Calculated properties

Task: estimate the HSE06 hybrid DFT result for LiNbO3-type FeScO3 (R3c).
Answer: computed minimum vertical gap between the valence and conduction bands 4.08 eV

Task: estimate the r2SCAN meta-GGA result for Ba3Cu3Zn8 (Immm).
Answer: plasma frequency 3.87 eV, root-mean-square Fermi velocity 5.03 ×10⁵ m/s, product of resistivity and mean free path 18.3 ×10⁻¹⁶ Ω m², ħω_p,min 2.82 eV, maximum plasma frequency 4.65 eV and ρ × λ (best axis) 14.3 ×10⁻¹⁶ Ω m²

Q: What does r2SCAN meta-GGA give for Ir2VIn (P4/mmm) (remark: With all its spins parallel, the crystal lies 2.3 meV per spin above this order in r2SCAN, which is far more than in the model. So its spins don't follow the model, and none of these values can be relied on)?
A: The avg. spin mag. moment per V (own + induced) is 0.79 μB.

Task: estimate the r2SCAN meta-GGA result for Ta2VSi6 (C222).
Answer: Ta 5d orbital occupancy per atom 4.5, occupied Ta 5d band center relative to the Fermi level -3.19 eV, V 3d orbital occupancy per atom 4.2, occupied V 3d band center relative to the Fermi level -2.07 eV, Si 3p orbital occupancy per atom 2.7 and occupied Si 3p band center relative to the Fermi level -4.66 eV

Task: estimate the r2SCAN meta-GGA result for CaRuPdSi2 (I-4m2).
Answer: unscreened intraband plasma energy 4.36 eV, minimum unscreened plasma energy over polarizations 4.07 eV, lowest volume plasmon energy Ep 14.60 eV, plasmonic quality factor −ε1/ε2 at 633 nm 0.20, solar absorptance at zero transmittance 45 % and visible light transmittance of a 10 nm film 32 %

Task: estimate the HSE06 hybrid DFT result for CsCoScSe3 (Cmcm).
Answer: computed Eg 2.1 eV

Q: What does r2SCAN meta-GGA give for Sr3Pd2Ge4 (C2/m)?
A: The PDOS(EF) of strontium 4d orbitals per eV per atom of Sr is 0.32, the PDOS(EF) of palladium 4d orbitals per eV per atom of Pd is 0.24, the PDOS(EF) of germanium 4s orbitals per eV per atom of Ge is 0.030 and the PDOS(EF) of germanium 4p orbitals per eV per atom of Ge is 0.42.

Task: estimate the r2SCAN with spin–orbit coupling result for Cs3RbNa2Bi2 (P3m1).
Answer: spin-orbit-induced spin splitting in the valence band 0.00 meV and conduction band spin-splitting energy 0.00 meV

Q: What does r2SCAN meta-GGA give for monoclinic ThC2?
A: The unscreened intraband plasma energy is 5.83 eV, the minimum unscreened plasma energy over polarizations is 3.74 eV, the lowest volume plasmon energy Ep is 15.61 eV, the plasmonic quality factor −ε1/ε2 at 633 nm is 0.48, the solar absorptance at zero transmittance is 32 % and the visible light transmittance of a 10 nm film is 44 %.

Task: estimate the r2SCAN with spin–orbit coupling result for BaZn2V2O8 (P-3).
Answer: r2SCAN-calculated gap including spin-orbit effects 4.03 eV

Q: What does r2SCAN+rVV10 shifted to the HSE06 gap give for PbGe3Br8 (R-3m)?
A: The refractive index extrapolated to infinite wavelength is 2.35, the ε∞ is 5.54, the n(589 nm) is 2.50, the zero-frequency electronic birefringence Δn(0) is 0.086, the Δn at 589 nm is 0.102 and the Abbe number is 13.

Task: estimate the r2SCAN+rVV10 result for La2CoS (Cmcm).
Answer: smallest cobalt–cobalt separation d_min 2.28 Å, minimum La–S interatomic distance 2.90 Å and minimum La–Co interatomic distance 2.98 Å

Q: What does r2SCAN meta-GGA give for Sr7Cu44As23 (Fm-3m)?
A: The PDOS(EF) of strontium 4d orbitals per eV per atom of Sr is 0.14, the PDOS(EF) of copper 3d orbitals per eV per atom of Cu is 0.18, the PDOS(EF) of arsenic 4s orbitals per eV per atom of As is 0.019 and the PDOS(EF) of arsenic 4p orbitals per eV per atom of As is 0.59.

Task: estimate the r2SCAN meta-GGA result for LaYIn4 (F-43m).
Answer: In 5s orbital occupancy per atom 1.0, occupied In 5s band center relative to the Fermi level -5.72 eV, In 5p orbital occupancy per atom 2.1 and occupied In 5p band center relative to the Fermi level -2.99 eV

Q: What does r2SCAN meta-GGA give for La2Pd2Ge (Immm)?
A: The smallest palladium–palladium separation d_min is 2.74 Å, the minimum Pd–Ge interatomic distance is 2.77 Å and the minimum La–Pd interatomic distance is 2.95 Å.

Task: estimate the r2SCAN+rVV10 shifted to the HSE06 gap result for C15H13ClO4 (P-1).
Answer: refractive index extrapolated to infinite wavelength 1.81, ε∞ 3.26, n(589 nm) 1.88, zero-frequency electronic birefringence Δn(0) 0.435, Δn at 589 nm 0.561 and Abbe number 12